Calculated properties

When O5Ta2 in I4/mmm is calculated with DFT-PBE, the calculated band gap E_g is 1.7 eV. Experimentally, O5Ta2 (phase not stated) has a band gap of 3.9 eV.